Simulation summary

formula & symmetry & system & functional & remark & result \\
\hline
Al2Ga2N2PAs & Amm2 & periodic 1/1 multilayer & DFT (PBEsol) & doubtful & 193 nm refractive index 2.094 \\
NiPtZn6 & P4/mmm & 1 + 1 superlattice & DFT (PBEsol) & doubtful: two programs disagree under PBEsol & 193 nm refractive index 0.990 \\
Li2Se2AsPS2 & Pm & periodic 3/3 multilayer & DFT (LDA) & - & 193 nm refractive index 2.214; extinction coefficient κ (λ = 193 nm) 2.068 \\
intermetallic Pd5Sn & Cmmm & - & DFT (r2SCAN) & doubtful: two programs disagree under PBEsol & 193 nm refractive index 1.276 \\
intermetallic HfRhPdAg & Pmmm & - & DFT (r2SCAN) & doubtful: two programs disagree under PBEsol & 193 nm refractive index 1.225 \\
intermetallic AgBi & Pmma & - & DFT (r2SCAN) & - & 193 nm refractive index 0.799; extinction coefficient κ (λ = 193 nm) 1.966 \\